First-principles data

| Compound | Space group | Theory | Remark | Spin moment of Rh [μB] |
|---|---|---|---|---|
| HoRh | Pm-3m | OFR2 | 4f moments left out | 0.00 |